First-principles data

According to r²SCAN+rVV10 on rev-vdW-DF2 geometries, an ordered monolayer of the thiol C6H6S (R-SH → RS* + ½ H2, R = phenyl) on bare θ-TaN(0001), ending in Ta (remark: not checked against measurements; the uncoated surface has a lower, rebuilt form; a small difference, which magnifies errors; at one density or more, a ring has leant over, and binds through its carbons) has a reaction energy ΔEr per molecule inserted into the monolayer (from 3.36 to 3.84 molecules/nm², negative if downhill) of -3.1 eV and a reaction energy ΔEr per molecule inserted into the monolayer (from 3.84 to 4.48 molecules/nm², negative if downhill) of -0.8 eV.
According to rev-vdW-DF2, an ordered monolayer of the phosphonic acid C4H11O3P (R-PO(OH)2 → RPO3H* + H*, R = butyl, H* on a surface anion) on clean alpha-Al2O3 (1-102) (remark: not checked against measurements; a small difference, which magnifies errors; at one density or more, protons moved, so the layer isn't quite the equation's product) has a reaction energy ΔEr per molecule inserted into the monolayer (from 2.74 to 4.11 molecules/nm², negative if downhill) of -4.1 eV.
At the rev-vdW-DF2 level, an ordered monolayer of the thiol C11H25NS (R-SH → RS* + H*, R = 11-aminoundecyl, H* on a surface anion) on clean anatase TiO2(101) surface (remark: not checked against measurements; a small difference, which magnifies errors; at one density or more, protons moved, so the layer isn't quite the equation's product) shows a reaction energy ΔEr per molecule inserted into the monolayer (from 2.58 to 3.45 molecules/nm², negative if downhill) of -1.5 eV and a reaction energy ΔEr per molecule inserted into the monolayer (from 3.45 to 5.17 molecules/nm², negative if downhill) of -1.8 eV.
According to rev-vdW-DF2, an ordered monolayer of the carboxylic acid C13H23F3O2 (R-COOH → RCOO* + ½ H2, R = 12,12,12-trifluorododecyl) on bare RuAl(110) surface (remark: not checked against measurements; r2SCAN+rVV10's magnetism here may be an artefact; a small difference, which magnifies errors) has a reaction energy ΔEr per molecule inserted into the monolayer (from 3.19 to 3.99 molecules/nm², negative if downhill) of -2.5 eV.
According to optB88-vdW on rev-vdW-DF2 geometries, an ordered monolayer of the alcohol C8H18O (R-OH → RO* + H*, R = octyl, H* on a surface anion) on clean rutile SnO2(110) slab (remark: not checked against measurements; sensitive to the slab's thickness; a small difference, which magnifies errors) has a reaction energy ΔEr per molecule inserted into the monolayer (from 2.33 to 3.11 molecules/nm², negative if downhill) of -2.2 eV.
At the BEEF-vdW on rev-vdW-DF2 geometries level, an ordered monolayer of the thiol C11H25NS (R-SH → RS* + H*, R = 11-aminoundecyl, H* on a surface anion) on pristine m-HfO2(001) (remark: not checked against measurements; the surface may rebuild to a lower form; a small difference, which magnifies errors) shows a reaction energy ΔEr per molecule inserted into the monolayer (from 2.53 to 3.79 molecules/nm², negative if downhill) of -1.3 eV.
At the BEEF-vdW on rev-vdW-DF2 geometries level, an ordered monolayer of the carboxylic acid C13H10O2 (R-COOH → RCOO* + ½ H2, R = biphenyl-4-yl) on clean Ir(111) (remark: not checked against measurements; a thicker slab probably binds a little more strongly; a small difference, which magnifies errors) shows a reaction energy ΔEr per molecule inserted into the monolayer (from 3.93 to 4.49 molecules/nm², negative if downhill) of 0.3 eV and a reaction energy ΔEr per molecule inserted into the monolayer (from 4.49 to 5.24 molecules/nm², negative if downhill) of 1.5 eV.
According to BEEF-vdW on rev-vdW-DF2 geometries, an ordered monolayer of the phosphonic acid C6H6F9O3P (R-PO(OH)2 → RPO3H* + H*, R = 1H,1H,2H,2H-perfluorohexyl, H* on a surface anion) on bare w-ZnO(10-10) (remark: not checked against measurements; a small difference, which magnifies errors) has a reaction energy ΔEr per molecule inserted into the monolayer (from 1.99 to 2.39 molecules/nm², negative if downhill) of -4.1 eV and a reaction energy ΔEr per molecule inserted into the monolayer (from 2.39 to 2.98 molecules/nm², negative if downhill) of -3.8 eV.
At the r²SCAN+rVV10 on rev-vdW-DF2 geometries level, an ordered monolayer of the thiol C7H8S (R-SH → RS* + ½ H2, R = benzyl) on clean Al(111) (remark: not checked against measurements; a thicker slab binds a little more weakly; a small difference, which magnifies errors) shows a reaction energy ΔEr per molecule inserted into the monolayer (from 3.63 to 4.15 molecules/nm², negative if downhill) of -1.4 eV and a reaction energy ΔEr per molecule inserted into the monolayer (from 4.15 to 4.84 molecules/nm², negative if downhill) of -1.5 eV.
According to rev-vdW-DF2, an ordered monolayer of the phosphonic acid C12H27O3P (R-PO(OH)2 → RPO3H* + H*, R = dodecyl, H* on a surface anion) on uncovered (0001) surface of the hexagonal phase of La2O3 (remark: not checked against measurements; a small difference, which magnifies errors; at one density or more, protons moved, so the layer isn't quite the equation's product; at one density or more, includes a rearrangement of the surface) has a reaction energy ΔEr per molecule inserted into the monolayer (from 2.99 to 3.74 molecules/nm², negative if downhill) of -4.1 eV and a reaction energy ΔEr per molecule inserted into the monolayer (from 3.74 to 4.99 molecules/nm², negative if downhill) of 0.1 eV.
According to BEEF-vdW on rev-vdW-DF2 geometries, an ordered monolayer of the carboxylic acid C9H18O2 (R-COOH → RCOO* + ½ H2, R = octyl) on clean Cu(110) (remark: not checked against measurements; a thicker slab binds a little more weakly; a small difference, which magnifies errors) has a reaction energy ΔEr per molecule inserted into the monolayer (from 3.72 to 4.46 molecules/nm², negative if downhill) of -1.6 eV and a reaction energy ΔEr per molecule inserted into the monolayer (from 4.46 to 5.58 molecules/nm², negative if downhill) of 0.0 eV.
At the optB88-vdW on rev-vdW-DF2 geometries level, an ordered monolayer of the thiol C4H10S (R-SH → RS* + H*, R = butyl, H* on a surface anion) on clean rutile GeO2(110) slab (remark: not checked against measurements; sensitive to the slab's thickness; a small difference, which magnifies errors; at one density or more, not every molecule is bonded to the surface; at one density or more, protons moved, so the layer isn't quite the equation's product) shows a reaction energy ΔEr per molecule inserted into the monolayer (from 3.74 to 4.20 molecules/nm², negative if downhill) of -1.3 eV.
At the r²SCAN+rVV10 on rev-vdW-DF2 geometries level, an ordered monolayer of the phosphonic acid C4H11O3P (R-PO(OH)2 → RPO3* + H2, R = butyl) on clean Rh(111) (remark: not checked against measurements; a small difference, which magnifies errors) shows a reaction energy ΔEr per molecule inserted into the monolayer (from 3.22 to 4.02 molecules/nm², negative if downhill) of -1.1 eV and a reaction energy ΔEr per molecule inserted into the monolayer (from 4.02 to 4.60 molecules/nm², negative if downhill) of -1.1 eV.
According to rev-vdW-DF2, an ordered monolayer of the carboxylic acid C8H8O2 (R-COOH → RCOO* + ½ H2, R = benzyl) on bare TiN(100) surface (remark: not checked against measurements; a small difference, which magnifies errors) has a reaction energy ΔEr per molecule inserted into the monolayer (from 3.20 to 3.74 molecules/nm², negative if downhill) of -2.3 eV and a reaction energy ΔEr per molecule inserted into the monolayer (from 3.74 to 4.48 molecules/nm², negative if downhill) of -2.8 eV.
According to r²SCAN+rVV10 on rev-vdW-DF2 geometries, an ordered monolayer of the sulfonic acid C8H18O3S (R-SO3H → RSO3* + H*, R = octyl, H* on a surface anion) on bare tetragonal SrTiO3(001), TiO2-ended (remark: not checked against measurements; a small difference, which magnifies errors) has a reaction energy ΔEr per molecule inserted into the monolayer (from 2.20 to 3.30 molecules/nm², negative if downhill) of -3.7 eV and a reaction energy ΔEr per molecule inserted into the monolayer (from 3.30 to 4.95 molecules/nm², negative if downhill) of -1.5 eV.
According to BEEF-vdW on rev-vdW-DF2 geometries, an ordered monolayer of the sulfonic acid C6H6O3S (R-SO3H → RSO3* + H*, R = phenyl, H* on a surface anion) on bare RuO2(110) surface (remark: not checked against measurements; r2SCAN+rVV10's magnetism here may be an artefact; a small difference, which magnifies errors; at one density or more, without spin, though the layer may be magnetic) has a reaction energy ΔEr per molecule inserted into the monolayer (from 2.55 to 3.40 molecules/nm², negative if downhill) of -0.9 eV.